[r²SCAN + T-matrix and Boltzmann transport] wurtzite AlN (P63mc), Bi on Al's site, charge +2, no free-carrier scattering, 1e20 defects/cm³, 300 K, relaxation-time approximation (remark: this method missed its lab check on dopants that give free carriers; the defect's scattering is probably a little low): phonon frequency (below which 50% of the heat is carried) = 6.9 THz, phonon mean free path (below which 50% of the heat is carried) = 50 nm
[r²SCAN-D4//ωB97X-D3(BJ)] gas-phase reaction Si(CH3)3(OCH3) + Si(NH2)(OSiH3)3 → Si(CH3)3(NH2) + Si(OCH3)(OSiH3)3, second reactant: a molecular model of an amino group on oxide; surface modeled: silicon oxynitride (remark: not checked against measurements): activation enthalpy at 298 K (from separated reactants, singlet path) = 76.6 kJ/mol
[r²SCAN] trigonal NbLiO₃, point defect Asᵢ (remark: the guest may have taken a host atom's site): distance from the As atom to its nearest neighbour, O (charge +5) = 1.82 Å, distance from the As atom to its nearest neighbour, O (charge +3) = 1.93 Å
[HSE] SiO₂/Si(110) interface with a nearby oxygen vacancy, a-SiO₂ side, 3.5 Å from interface 1, site with 2 Si nearest neighbors (remark: one site in one model): net spin moment (charge state 0) = 0.00 μB, shortest distance across the vacancy, Si-Si (charge state 0) = 2.43 Å